Calculated properties

When monoclinic Pb$_6$Se$_3$TeS$_2$ (P2) is calculated with DFT-PBE, the calculated direct gap E$_g$,dir is 0.453 eV.